First-principles data

Compound; Space group; Functional; States at Fermi level with spin-orbit coupling [per eV per atom]; Cohesive energy with spin-orbit coupling [eV/atom]
V2W3Cr2; R-3m; r²SCAN; 0.42; 5.54